Computed values

Calculations on GaLiSiF$_{6}$ in P312 with r2SCAN yield a formation energy of -2.99 eV/atom.
Calculations on Cr$_{12}$Ga$_{2}$Zn$_{3}$S$_{24}$ in I-4m2 with r2SCAN yield a mean Bader basin volume (Zn) of 13.3 Å³, a mean Bader basin volume (Ga) of 13.0 Å³, a mean Bader basin volume (Cr) of 9.6 Å³ and a mean Bader basin volume (S) of 23.6 Å³.
With r²SCAN+rVV10, we obtain for PtSeO3 in P21/m an elastic constant (C44) of 43.7 GPa, an elastic constant (C55) of 21.4 GPa, an elastic constant (C66) of 34.6 GPa, an elastic constant (C15) of -3.9 GPa, an elastic constant (C25) of -0.9 GPa and an elastic constant (C35) of 12.8 GPa.
Calculations on Sn$_{2}$Ga$_{2}$Ba$_{3}$ in Immm with r2SCAN (remark: metallic, and in good metals electrons carry most of the heat) yield a bulk over shear modulus of 1.50, a longitudinal sound speed of 3.46 km/s, a transverse sound speed of 2.05 km/s, a mean sound speed of 2.27 km/s, a Debye temperature of 207 K and a minimum lattice thermal conductivity of 0.39 W/(m K).
Calculations on Zn$_{8}$Ag$_{3}$Ca in P3m1 with r2SCAN yield a volume of 16.1 Å³/atom.
Calculations on Co$_{2}$CaB$_{2}$ in Fddd with r2SCAN yield an interband ε2 (3 eV) of 10 and an interband ε2 (5 eV) of 6.0.
Calculations on AlPt$_{3}$Mg$_{3}$ in Cmmm with r2SCAN yield a width of hyperbolic range of 0.00 eV and a mean interband ε2 from 800 to 2500 nm of 33.
Calculations on Ag$_{3}$GeI$_{2}$F$_{6}$ in C2/m with r2SCAN yield a permittivity at 633 nm (ε1) of 2.5 and a permittivity at 633 nm (ε2) of 0.76.
Calculations on InY$_{6}$S$_{4}$ in Cmcm with r2SCAN yield an interband ε2 (0.5 eV) of 65, an interband ε2 (0.75 eV) of 39, an interband ε2 (1 eV) of 28, an interband ε2 (1.25 eV) of 23, an interband ε2 (1.5 eV) of 16 and an interband ε2 (2 eV) of 10.
With r2SCAN, we obtain for GaCoPu in P-62m a states at the Fermi level of 1.06 per eV per atom.
With r2SCAN, we obtain for CaMg2TcN4 in Pmn21 a volume of 13.9 Å³/atom.
With r2SCAN, we obtain for In$_{2}$CuMg in Cmcm an interband ε2 (0.5 eV) of 35, an interband ε2 (0.75 eV) of 46, an interband ε2 (1 eV) of 53, an interband ε2 (1.25 eV) of 43, an interband ε2 (1.5 eV) of 47 and an interband ε2 (2 eV) of 32.
Calculations on Ba2Sr2Y2Cu6O13 in Fmm2 with r²SCAN+U yield an electrons per atom (filled shells, Ba 5p) of 5.9, a band centre from the valence band top (filled shells, Ba 5p) of -11.34 eV, an electrons per atom (filled shells, Y 4d) of 1.2, a band centre from the valence band top (filled shells, Y 4d) of -3.40 eV, an electrons per atom (filled shells, Cu 3d) of 9.2 and a band centre from the valence band top (filled shells, Cu 3d) of -3.77 eV.
Calculations on PbAg$_{3}$Na$_{4}$F$_{12}$ in Im-3 with r2SCAN yield a nearest neighbours (Ag–F) of 2.09 Å, a nearest neighbours (Na–F) of 2.20 Å and a nearest neighbours (Pb–F) of 2.82 Å.
With r2SCAN, we obtain for TiTa2Nb3 in C2/m an interband ε2 (0.5 eV) of 175, an interband ε2 (0.75 eV) of 54, an interband ε2 (1 eV) of 28, an interband ε2 (1.25 eV) of 18, an interband ε2 (1.5 eV) of 14 and an interband ε2 (2 eV) of 11.
Calculations on IrAg$_{3}$F$_{7}$ in Cm with r2SCAN yield a mean Bader basin volume (Ag) of 18.7 Å³, a mean Bader basin volume (Ir) of 12.2 Å³ and a mean Bader basin volume (F) of 13.0 Å³.
Calculations on ThK$_{3}$F$_{8}$ in Pm-3m with r2SCAN yield a states at Fermi level with spin-orbit coupling of 1.21 per eV per atom.
With r2SCAN, we obtain for AlInY$_{3}$ in Cmcm a resistivity times mean free path along worst axis of 56.1 ×10⁻¹⁶ Ω m² and a spin polarisation of current of -7 %.
With r2SCAN, we obtain for SnTi$_{3}$B in P6$_{3}$/mmc an electrons per atom (filled shells, Ti 3d) of 2.9, a band centre from the Fermi level (filled shells, Ti 3d) of -1.84 eV, an electrons per atom (filled shells, Sn 5s) of 1.4, a band centre from the Fermi level (filled shells, Sn 5s) of -8.20 eV, an electrons per atom (filled shells, Sn 5p) of 3.2 and a band centre from the Fermi level (filled shells, Sn 5p) of -3.04 eV.
With r2SCAN, we obtain for AgCu$_{17}$Ba$_{3}$P$_{6}$ in C2/m an electrons per atom (filled shells, Ba 5p) of 6.0, a band centre from the Fermi level (filled shells, Ba 5p) of -13.80 eV, an electrons per atom (filled shells, Cu 3d) of 9.8, a band centre from the Fermi level (filled shells, Cu 3d) of -3.12 eV, an electrons per atom (filled shells, Ag 4d) of 9.9 and a band centre from the Fermi level (filled shells, Ag 4d) of -4.96 eV.
Calculations on Pb$_{2}$Rh$_{3}$Se$_{2}$ in R-3m with r2SCAN yield a resistivity times mean free path along worst axis of 33.4 ×10⁻¹⁶ Ω m².
With r2SCAN, we obtain for ordered Ba$_{0.2}$Sr$_{0.8}$Mg in P4/mmm a plasma frequency of 3.84 eV, a rms Fermi velocity of 5.00 ×10⁵ m/s, a resistivity times mean free path of 19.3 ×10⁻¹⁶ Ω m², a lowest plasma frequency of 3.43 eV, a highest plasma frequency of 4.03 eV and a resistivity times mean free path along best axis of 16.6 ×10⁻¹⁶ Ω m².
Calculations on Ag$_{2}$PdBa$_{2}$ in C2/m with r2SCAN yield a unscreened plasma energy of free electrons of 2.94 eV, a least unscreened plasma energy over polarisations of 2.48 eV, a lowest plasmon of 7.23 eV, a plasmonic quality −ε1/ε2 at 633 nm of 0.12, a sunlight absorbed by an opaque piece of 50 % and a daylight through a 10 nm film of 43 %.
With r2SCAN, we obtain for Cu$_{5}$Pd$_{6}$Hf in Cmmm a plasma frequency of 4.65 eV, a rms Fermi velocity of 5.96 ×10⁵ m/s, a resistivity times mean free path of 14.6 ×10⁻¹⁶ Ω m², a lowest plasma frequency of 4.14 eV, a highest plasma frequency of 4.93 eV and a resistivity times mean free path along best axis of 13.2 ×10⁻¹⁶ Ω m².